Computed values

* freestanding (-111)-oriented monoclinic HfO2 (P21/c) thin film with a thickness of 6 cation layers, with 2 H2O taken up on each face, doped with 2 N for O and 1 O vacancy per 44 Å² cell, dopants in the middle layers: PBEsol on r2SCAN+rVV10 geometries (remark: not checked against measurements) solution energy (taking up NH3 and giving off H2O) 2.988 eV per N